Calculated properties

Crystal  System  Functional  Remark  Result
α-quartz SiO₂  Zn_Si, spin state with total moment 1 μB for defect charge -1 and 0 μB for defect charge -2  r2SCAN  such barriers missed their lab check, and real ones can be far lower  Eb (Marcus), hole capture, q = -2 1.25 eV
β-Si₃N₄  V_N-Ge_Si pair, 3-fold Si-coordinated N site, mean distance 1.73 Å, total magnetic moment 0 μB for q = +3 and 1 μB for q = +2  HISS  one charge is never the lowest (negative U); one vibration describes it poorly; such barriers missed their lab check, and real ones can be far lower  Marcus barrier for electron capture in charge state +3 1.56 eV; classical barrier for hole capture at charge state +2 (configuration-coordinate diagram) 0.09 eV; Eb (Marcus), hole capture, q = +2 0.11 eV
Si  Sn_Si-Pt_Si pair, spin state with total moment 1 μB for defect charge +1 and 0 μB for defect charge 0  DD-r²SCAN  the spin is unsure; other motions may carry the capture; such barriers missed their lab check, and real ones can be far lower  Marcus barrier for electron capture in charge state +1 0.67 eV
GaN  V_Ga-Sc_Ga pair, spin state with total moment 2 μB for defect charge -1 and 1 μB for defect charge -2  DD-r²SCAN  such barriers missed their lab check, and real ones can be far lower  Marcus barrier for electron capture in charge state -1 0.36 eV; Eb (Marcus), hole capture, q = -2 0.85 eV